1. (111)-oriented Ni6BSn2 surface in Fm-3m, No. 225, 8.7 Å film: PBEsol+DMFT largest persistent d-electron local moment in the paramagnet 0.080 μB, max. d-shell μ_inst 1.005 μB, quasiparticle mass enhancement 1.391
2. M'-gadolinium orthotantalate, Mo(Ta) defect, 12.5% Mo: PBEsol+DMFT largest persistent d-electron local moment in the paramagnet 0.948 μB, max. d-shell μ_inst 1.671 μB
3. NiAs-type IrSn in P63/mmc, No. 194, Co(Sn) defect, 16.7% Co: PBEsol+DMFT largest persistent d-electron local moment in the paramagnet 1.817 μB, max. d-shell μ_inst 2.034 μB
4. MnNb2S6 in C2/m, sheet, 1 layer: PBEsol+DMFT (remark: not the ground state) largest persistent d-electron local moment in the paramagnet 3.202 μB, max. d-shell μ_inst 3.414 μB
5. Sc5Cu5O13 in P1, No. 1, Y(Sc) defect (site 3 of 5), 20% Y: PBEsol+DMFT largest persistent d-electron local moment in the paramagnet 0.763 μB, max. d-shell μ_inst 0.943 μB
6. MnAlSi in Pnma, No. 62, neutral Si(Mn) defect, 24-atom cell: PBEsol+DMFT largest persistent d-electron local moment in the paramagnet 0.481 μB, max. d-shell μ_inst 1.861 μB
7. TiFeCo4 in F-43m, No. 216, Cu(Co) defect, 1 in 16: PBEsol+DMFT largest persistent d-electron local moment in the paramagnet 2.501 μB, max. d-shell μ_inst 2.738 μB
8. TiCrIr6 in P4/mmm, No. 123: PBEsol+DMFT largest persistent d-electron local moment in the paramagnet 0.770 μB, max. d-shell μ_inst 2.192 μB
9. RuPt12Pd3 in P4/mmm, No. 123, Ga(Pt) defect (site 3 of 5), 1 in 24: PBEsol+DMFT largest persistent d-electron local moment in the paramagnet 0.345 μB, max. d-shell μ_inst 1.590 μB
10. Ta2Mn3Ni in R-3m, No. 166: PBEsol+DMFT largest persistent d-electron local moment in the paramagnet 0.299 μB, max. d-shell μ_inst 1.998 μB, quasiparticle mass enhancement 1.297
11. TaFePt14 in P4/mmm, No. 123: PBEsol+DMFT largest persistent d-electron local moment in the paramagnet 2.684 μB, max. d-shell μ_inst 2.833 μB
12. InFeF3 in Pm-3m, No. 221: PBEsol+DMFT largest persistent d-electron local moment in the paramagnet 3.913 μB, max. d-shell μ_inst 3.925 μB
13. L21 Co2FeSi, Pt(Si) defect, 1 in 8: PBEsol+DMFT largest persistent d-electron local moment in the paramagnet 2.547 μB, max. d-shell μ_inst 2.751 μB
14. CrIr2Rh in I-4m2, No. 119, neutral V(Rh) defect, 32-atom cell: PBEsol+DMFT largest persistent d-electron local moment in the paramagnet 1.583 μB, max. d-shell μ_inst 2.569 μB
15. TaNb5Co7 in R3m, No. 160, Sn(Nb) defect (site 5 of 5), 20% Sn: PBEsol+DMFT largest persistent d-electron local moment in the paramagnet 0.467 μB, max. d-shell μ_inst 1.764 μB
16. Mg5MnPt6 in Immm, No. 71, neutral V(Pt) defect (next to 6 Mg, 2 Mn and 4 Pt), 24-atom cell: PBEsol+DMFT largest persistent d-electron local moment in the paramagnet 3.970 μB, max. d-shell μ_inst 4.056 μB
17. Mg5CuO6 in C2/m, No. 12: PBEsol+DMFT largest persistent d-electron local moment in the paramagnet 0.947 μB, max. d-shell μ_inst 0.974 μB
18. HfTiZnN in Cmcm, No. 63: PBEsol+DMFT largest persistent d-electron local moment in the paramagnet 0.111 μB, max. d-shell μ_inst 1.534 μB, quasiparticle mass enhancement 1.095
19. Heusler NbCo2Al: PBEsol+DMFT largest persistent d-electron local moment in the paramagnet 0.547 μB, max. d-shell μ_inst 1.707 μB, quasiparticle mass enhancement 2.016
20. Tl2PdHg2Cl8 in C2/m, No. 12: PBEsol+DMFT largest persistent d-electron local moment in the paramagnet 0.018 μB, max. d-shell μ_inst 0.807 μB
21. manganese aluminum (MnAl) in Pm-3m, No. 221, Ta(Al) defect, 1 in 16: PBEsol+DMFT largest persistent d-electron local moment in the paramagnet 2.608 μB, max. d-shell μ_inst 2.988 μB
22. CoTeI in Pmmn: PBEsol+DMFT largest persistent d-electron local moment in the paramagnet 0.200 μB, max. d-shell μ_inst 1.357 μB, quasiparticle mass enhancement 1.536
23. Mn3Pd7 in C2/m, (100) surface, 13.6 Å film: PBEsol+DMFT (remark: not the ground state) largest persistent d-electron local moment in the paramagnet 4.269 μB, max. d-shell μ_inst 4.328 μB
24. manganese(IV) oxide (MnO2), thin film exposing the (001) face, about 10 Å thick, with S for the outermost O: PBEsol+DMFT largest persistent d-electron local moment in the paramagnet 3.064 μB, max. d-shell μ_inst 3.339 μB